[r2SCAN+U] tetragonal Rb₄LiNp₃O₁₂ (I4/mmm): electric field gradient Vzz at Rb = 1.42 ×10²¹ V/m², asymmetry parameter of the electric field gradient at Rb = 0.01, abs(CQ) for Rb = 4.58 MHz, highest nuclear quadrupole resonance frequency of rubidium = 2.29 MHz, electric field gradient Vzz at Li = 0.014 ×10²¹ V/m², asymmetry parameter of the electric field gradient at Li = 0.00
[r²SCAN] orthorhombic NaLa₂GaS₅ (Cmc2₁): NN Ga–S separation = 2.28 Å, NN Na–S separation = 2.70 Å, NN La–S separation = 2.82 Å